First-principles data

InGaZnO₄ (amorphous), O atom (neighbours Ga at 1.86 Å (which has 4 O), Ga at 1.88 Å (4 O), Zn at 2.00 Å (3 O); 3.09 Å from the defect) at an O vacancy holding one H (charge 0; as H on metal; the missing O was bonded to 1 Ga and 2 Zn; nearest metals Zn at 1.8 Å, Ga at 1.9 Å, Zn at 2.0 Å, Zn at 2.7 Å and Zn at 3.3 Å); r2SCAN (remark: not checked against measurements; a learned potential made the glass; it may ionize in a larger cell; this form is never the stable one in HSE06); contact hyperfine parameter for O-17: -32.6 MHz; principal ¹⁷O HFCC (smallest in magnitude): -24.5 MHz; intermediate-magnitude principal value of the ¹⁷O hyperfine tensor: -24.7 MHz; principal ¹⁷O HFCC (largest in magnitude): -48.6 MHz
a-InZnO (In:Zn = 2:1), O atom (neighbours Zn at 1.97 Å (which has 4 O), In at 2.09 Å (3 O), In at 2.31 Å (6 O), In at 2.40 Å (5 O); 3.37 Å from the defect) at an O vacancy with one H 2.7 Å away (charge 0; as H on metal; the missing O was bonded to 3 In; the metals nearest to the vacant site are In at 1.7 Å, Zn at 2.4 Å, In at 2.5 Å, Zn at 2.5 Å and Zn at 3.2 Å); LAK on r2SCAN geometries (remark: not checked against measurements; a learned potential made the glass; the structure isn't a minimum in HSE06; it may ionize in a larger cell; this form is never the stable one in HSE06); contact hyperfine parameter for O-17: -27.5 MHz; principal ¹⁷O HFCC (smallest in magnitude): -15.5 MHz; intermediate-magnitude principal value of the ¹⁷O hyperfine tensor: -15.6 MHz; principal ¹⁷O HFCC (largest in magnitude): -51.4 MHz